- glassy phosphosilicate network of composition Si32P4O74 with 0.125 P atoms per Si, reaction Si-O + H2O → Si-OH + H-O of one molecule with one Si-O bond, for the bond with the lowest-energy transition state found: r²SCAN on r²SCAN+rVV10 geometries (remark: barely checked against measurements; the glass is a bond-switching model; probably about 0.2 eV too low, to judge by coupled cluster on molecules) activation energy relative to the molecule's lowest-energy state next to the bond 0.84 eV
- β-Si3N4(0001), surface coverage 6.0 NH2 nm⁻² and 6.0 NH nm⁻², reaction N-TaCl4* + NH3 → N-TaCl3(NH2)* + HCl (co-reactant's ligand exchange; following N-H* + TaCl5 → N-TaCl4* + HCl; the grafted Ta is bonded to one N of the surface; one surface proton has also moved), A = 1.50 nm² per surface cell: rev-vdW-DF2//r²SCAN+rVV10 (remark: r2SCAN+rVV10 missed its lab check on barriers; the saddle may be that of another motion) energy barrier measured from the adsorbed state 1.07 eV, apparent activation energy (TS relative to the separated reactants) 0.26 eV, reverse barrier height with respect to an intermediate 0.42 eV
- methylated amorphous SiO2 (a model of SiOCH), with 2.8 Si-CH3 and 1.4 OH per nm², reaction OH* + BuNH2 → C4H10N* + H2O (BuNH2 = butylamine), 1.45 nm² cell: optB88-vdW//r²SCAN+rVV10 (remark: r2SCAN+rVV10 missed its lab check on barriers; one patch of a glass that a learned potential made; the slab may have a lower form) reaction barrier from the adsorbed state 1.56 eV, apparent barrier (transition state vs. separated reactants) 0.32 eV
- a-Al2O3 surface, no adsorbates, ligand transfer O* + NbF5 → O-NbF4* + F*, which hands F to a top Al atom (originally bonded to 3 O), surface area of 1.11 nm² per cell: ωB97M-V//r²SCAN+rVV10 (remark: not checked against measurements; a higher saddle may lie on the way; a ligand has nearly transferred in the adsorbed state; one patch of a glass that a learned potential made; other bonds change too) energy barrier from the adsorbed state 0.45 eV, largest cumulative energy rise between any state and a later one on the reaction pathway 0.45 eV
- clean TiN(100) surface, reaction aniline → C6H6N* + H* (by C-H scission, with the H going to the surface's N), A = 1.16 nm² per cell: RPBE//r²SCAN+rVV10 (remark: r2SCAN+rVV10 missed its lab check on barriers) reaction barrier from the adsorbed state 1.26 eV, apparent barrier (transition state vs. separated reactants) 1.44 eV
- hydroxylated (-111) surface of monoclinic HfO2, bearing 2.3 terminal and 2.3 bridging OH groups per square nanometre, reaction O-H* + AlMe3 → O-AlMe2* + CH4 (first ligand exchange), A = 1.31 nm² per surface cell: rev-vdW-DF2//r²SCAN+rVV10 (remark: r2SCAN+rVV10 missed its lab check on barriers) energy barrier measured from the adsorbed state 0.54 eV, apparent activation energy (TS relative to the separated reactants) -1.12 eV, reverse reaction barrier relative to the adsorbed product state 1.78 eV
- otherwise Br-covered Si(001)-2×1, reaction SiH2Cl2(g) → SiHCl2* + H* (dissociative adsorption) at the two atoms of one dimer (bare Si and bare Si), 2.36 nm² cell: r²SCAN+rVV10 (remark: this method missed its lab check on barriers) energy barrier measured from the adsorbed state 0.38 eV, apparent activation energy (TS relative to the separated reactants) -0.28 eV, reverse activation energy 1.95 eV, max(E_j − E_i) over all states i and later states j of the reaction path 0.38 eV
- amorphous-phase Zn2SiO4, reaction Si-O + HF → Si-F + H-O of one molecule with one Si-O bond, for the bond with the lowest-energy transition state found: PBE0-D3(BJ) on r²SCAN+rVV10 geometries (remark: barely checked against measurements; a learned potential made the glass; probably about 0.2 eV too low, to judge by coupled cluster on molecules; the search is unsure in glasses with a metal; the molecule may have easier ways to react; a higher saddle may lie on the way; the molecule is no longer intact at the start) activation energy relative to the molecule's lowest-energy state next to the bond 0.68 eV
- W native oxide, modeled as a-WO3 with 4.1 OH/nm², reaction O-H* + RuO4 → O* and (RuO4·H)*, A = 1.46 nm² per cell: optB88-vdW//r²SCAN+rVV10 (remark: r2SCAN+rVV10 missed its lab check on barriers; one patch of a glass that a learned potential made) reaction barrier from the adsorbed state 1.25 eV, apparent barrier (transition state vs. separated reactants) 0.56 eV
- amorphous Ta2O5 film surface with an areal OH density of 4.7/nm², reaction Hf(NEtMe)4 → Hf(NEtMe)3* + NEtMe* (Hf(NEtMe)4 = tetrakis(ethylmethylamido)hafnium), A = 1.27 nm² per cell: HSE06-D3(BJ)//r²SCAN+rVV10 (remark: r2SCAN+rVV10 missed its lab check on barriers; crowded by its periodic images; one patch of a glass that a learned potential made; other bonds change too; the slab has a lower form) reaction barrier from the adsorbed state 0.75 eV
- H-passivated Ge(111), reaction Si2H6(g) + H* → Si2H5* + H2(g) (exchange with a surface group; the molecule's Si atom gives one of its own H atoms to the leaving group, and takes the surface's) at a surface Ge atom, A = 1.25 nm² per surface cell: rev-vdW-DF2//r²SCAN+rVV10 (remark: not checked against measurements) energy barrier measured from the adsorbed state 2.03 eV, apparent activation energy (TS relative to the separated reactants) 1.82 eV, reverse reaction barrier relative to the adsorbed product state 2.33 eV, max(E_j − E_i) over all states i and later states j of the reaction path, including the desorbed state 2.03 eV
- bare Mo(110) surface, reaction CHO2* → CHO* + O* at a full inhibitor layer of HCOOH (bound by HCOOH → CHO2* + ½ H2; 7.2 per nm²), A = 1.54 nm² per cell: RPBE//r²SCAN+rVV10 (remark: r2SCAN+rVV10 missed its lab check on layers' densities and losses) energy barrier 1.81 eV
- fluorinated β-Ga2O3(010), with 11.6 F per nm², ligand transfer F* + TiCl4 → Cl* + TiFCl3, which hands Cl to a top Ga atom (originally bonded to 3 F and 2 O), 1.37 nm² cell: RPBE//r²SCAN+rVV10 (remark: r2SCAN+rVV10 missed its lab check on barriers; a higher saddle may lie on the way; a lower path may exist; the saddle may be that of another motion; the surface is metastable, as it has a lower form) energy barrier from the adsorbed state 0.21 eV, energy of the transition state relative to the isolated reactants 0.27 eV, activation energy of the reverse reaction, measured from the adsorbed products 0.42 eV, largest cumulative energy rise from any state to a later one on the reaction and desorption pathway 0.27 eV
- Si0.5Ge0.5(100), with OH on each dimer's Si and H on its Ge, on alternate sides of the row, etch step (*Ge)(*GeH)(*Si)Si(OH) + HF(g) → (*GeH)(*Si)SiF(OH) + *GeH (HF breaking the Si-Ge back bond), at the Si that starts bonded to O at 1.66, Si at 2.36, Ge at 2.39 and Ge at 2.47 Å, whose 2.39 Å bond breaks, 1.22 nm² cell: rev-vdW-DF2//r²SCAN+rVV10 (remark: r2SCAN+rVV10 missed its lab check on barriers; one random arrangement of the alloy) activation energy E_a with respect to the adsorbed reactant state 1.61 eV, E(TS) − E(separated reactants) 0.93 eV, reverse activation energy 1.55 eV
- amorphous SiOₓ with x = 1.75 (modelled as Si40O70), reaction Si-O + NH3 → Si-NH2 + H-O of one molecule with one Si-O bond, mean over 3 typical bonds: r²SCAN on r²SCAN+rVV10 geometries (remark: barely checked against measurements; the glass is a bond-switching model; probably about 0.2 eV too low, to judge by coupled cluster on molecules; at some sites the attacked bond doesn't fully break; at some sites it includes the molecule's move from another atom, where it may react more easily) activation energy relative to the molecule's lowest-energy state next to the bond 2.28 eV
- hydroxylated monoclinic ZrO2(-111) facet bearing 4.5 bridging OH groups per square nanometer, reaction O-H* + HfCpCl3 → O-HfCl3* + CpH (HfCpCl3 = trichloro(cyclopentadienyl)hafnium), A = 1.33 nm² per cell: rev-vdW-DF2//r²SCAN+rVV10 (remark: r2SCAN+rVV10 missed its lab check on barriers; a higher saddle may lie on the way; includes a rearrangement of the surface) reaction barrier from the adsorbed state 0.99 eV
- Ru(0001) with 1.0 Cl per nm² on its terrace, etch step *RuCl2 + *Cl → RuCl3(g) (the Ru is an adatom, and takes Cl from the terrace), 1.01 nm² cell: r²SCAN+rVV10 (remark: not checked against measurements; the products lie above the transition state; the saddle covers only part of the step; the saddle may be that of another motion) reaction barrier 0.71 eV
- amorphous Hf2Si2O5N2, reaction Si-O + H2O → Si-OH + H-O of one molecule with one Si-O bond, at one 1.64 Å bond picked for a low transition state, with the attacked Si bonded to 3 O and 1 N, and the leaving O to 1 Si and 2 Hf at angles of 90° and 138° to the bond: rev-vdW-DF2 on r²SCAN+rVV10 geometries (remark: barely checked against measurements; a learned potential made the glass; other bonds change too; probably about 0.2 eV too low, to judge by coupled cluster on molecules; the search is unsure in glasses with a metal; includes the molecule's move from another atom, where it may react more easily; the attacked bond doesn't fully break) activation energy relative to the molecule's lowest-energy state next to the bond 0.68 eV
- bare W(110) surface, reaction MoOF4 → MoF4* + O* at a full inhibitor layer of acetic acid (bound by AcOH → C2H3O2* + ½ H2; 7.4 per nm²), A = 1.48 nm² per cell: r²SCAN+rVV10 (remark: not checked against measurements; from a constrained structure, not a true saddle; the adsorbed precursor is ionized, so this holds only at about one per cell; the inhibitors move aside, over an unknown barrier) reaction barrier from the adsorbed state 2.05 eV
- clean TiC(100) surface, reaction MoO2Cl2 → MoOCl2* + O*, A = 1.21 nm² per cell: optB88-vdW//r²SCAN+rVV10 (remark: r2SCAN+rVV10 missed its lab check on barriers; a higher saddle may lie on the way) reaction barrier from the adsorbed state 1.77 eV, apparent barrier (transition state vs. separated reactants) -1.62 eV
- H-covered 4H-SiC(000-1) with bilayer steps, apart from the reacting sites, reaction PH3(g) → PH2* + H* (dissociative adsorption; PH2 goes to the Si atom and H to the C atom) at an atom of a step's edge and a top atom bonded to it (bare Si and bare C), A = 2.62 nm² per surface cell: ωB97M-V//r²SCAN+rVV10 (remark: r2SCAN+rVV10 missed its lab check on barriers) energy barrier measured from the adsorbed state 0.77 eV, apparent activation energy (TS relative to the separated reactants) -0.02 eV, reverse activation energy 2.96 eV
- otherwise clean GaN(10-10), with one In atom in the nearest like top site that isn't bonded to the site, reaction H* + H* → H2(g) (recombinative desorption) at two bonded surface atoms (Ga-H and N-H), 1.32 nm² cell: rev-vdW-DF2//r²SCAN+rVV10 (remark: r2SCAN+rVV10 missed its lab check on barriers) energy barrier 2.39 eV, reverse reaction barrier relative to the adsorbed product state 0.76 eV
- AlN(0001) with 3/4 ML NH2 and 1/4 ML NH3 on the top-layer Al atoms, reaction N-H* + HfCp2Me2 → N-Hf(C5H5)Me2* + CpH (HfCp2Me2 = bis(cyclopentadienyl)dimethylhafnium), A = 1.00 nm² per cell: r²SCAN+rVV10 (remark: this method missed its lab check on barriers; crowded by its periodic images; the polar slab has an unscreened field) reaction barrier from the adsorbed state 2.57 eV, apparent barrier (transition state vs. separated reactants) 1.89 eV
- organosilicate glass (SiCOH) with two methyl groups to three Si (modelled as Si27C18O45H54), reaction Si-CH3 + HCl → Si-Cl + CH4 of one molecule with one Si-CH3 bond, at the bond with the lowest transition state found: r²SCAN on r²SCAN+rVV10 geometries (remark: barely checked against measurements; the glass is a bond-switching model; probably about 0.2 eV too low, to judge by coupled cluster on molecules) activation energy relative to the molecule's lowest-energy state next to the bond 1.65 eV
- hydroxylated anatase TiO2(001), with 4.7 terminal OH per nm², reaction O-H* + O-Ti(NMe2)3* → (O)2Ti(NMe2)2* + HNMe2 (later ligand exchange; following O-H* + Ti(NMe2)4 → O-Ti(NMe2)3* + HNMe2; the grafted Ti is bonded to one O of the surface), 1.28 nm² cell: HSE06-D3(BJ)//r²SCAN+rVV10 (remark: r2SCAN+rVV10 missed its lab check on barriers; may be largely strain) transition-state energy relative to an intermediate 0.10 eV, reverse reaction barrier relative to the adsorbed product state 0.27 eV, max(E_j − E_i) over all states i and later states j of the reaction path, including the desorbed state 0.23 eV
- NiAl(110) with 4.3 Br per nm² on the terrace, etch step *AlBr + *Br → AlBr2(g) (the Al is an adatom, and takes Br from the terrace), surface area of 0.92 nm² per cell: r²SCAN+rVV10 (remark: not checked against measurements) reaction barrier 0.03 eV, activation energy of the reverse reaction, measured from the adsorbed products 0.25 eV
- clean 2×1-reconstructed Si(001) surface with one P impurity just beneath the reaction site, reaction GeH4(g) → GeH3* + H* (dissociative adsorption) at the two atoms of one dimer (bare Si and bare Si), A = 2.36 nm² per surface cell: rev-vdW-DF2//r²SCAN+rVV10 (remark: r2SCAN+rVV10 missed its lab check on barriers) energy barrier measured from the adsorbed state 0.35 eV, apparent activation energy (TS relative to the separated reactants) 0.01 eV, reverse activation energy 2.19 eV
- amorphous SiC:H dielectric whose H atomic fraction is 42% (represented by Si40C44H60), reaction Si-Si + H2 → Si-H + H-Si of one molecule with one Si-Si bond, averaged over 3 representative bonds: r²SCAN on r²SCAN+rVV10 geometries (remark: barely checked against measurements; the glass is a bond-switching model; probably about 0.2 eV too low, to judge by coupled cluster on molecules; at some sites a higher saddle may lie on the way; at some sites the search may have missed a lower form; at some sites the molecule is no longer intact at the start) activation energy relative to the molecule's lowest-energy state next to the bond 2.40 eV
- clean GaAs(001)-β2(2×4), reaction 2 As (top layer) → As2(g) + a dimer vacancy (desorption of a group V dimer) at the two atoms of one dimer (bare As and bare As), the dimer is a top one, 2.55 nm² cell: rev-vdW-DF2//r²SCAN+rVV10 (remark: not checked against measurements; for the first to leave a perfect terrace; no saddle was found) energy barrier 3.03 eV
- a-InGaZnO4 surface, no adsorbates, etch step (*F)2(*O)2(*OH)GaF → the surface without it + GaF3(g) (GaF3 leaving; once the site has reacted with 3 HF), surface area of 1.16 nm² per cell: RPBE//r²SCAN+rVV10 (remark: not checked against measurements; one patch of a glass that a learned potential made; other bonds change too; the products lie above the transition state; the saddle covers only part of the step; the saddle may be that of another motion) reaction barrier 0.14 eV, largest cumulative energy rise from any state to a later one on the reaction and desorption pathway 2.20 eV
- otherwise H-covered Si0.75Ge0.25(001)-2×1, strained to the lattice of Si (−1.0%), reaction SiH2Cl2(g) → SiH2Cl* + Cl* (dissociative adsorption) at the two atoms of one dimer (bare Ge and bare Ge), 2.36 nm² cell: RPBE//r²SCAN+rVV10 (remark: r2SCAN+rVV10 missed its lab check on barriers; one random arrangement of the alloy) energy barrier measured from the adsorbed state 0.50 eV, apparent activation energy (TS relative to the separated reactants) 0.58 eV, reverse activation energy 1.38 eV, max(E_j − E_i) over all states i and later states j of the reaction path 0.58 eV
- clean InN(11-20), reaction Sc (adatom) + In (top layer) → Sc (top layer) + In (adatom) (an adatom's exchange into the top layer), 1.40 nm² cell: rev-vdW-DF2//r²SCAN+rVV10 (remark: not checked against measurements) transition-state energy relative to an intermediate 0.01 eV, reverse activation energy 3.38 eV, max(E_j − E_i) over all states i and later states j of the reaction path 0.03 eV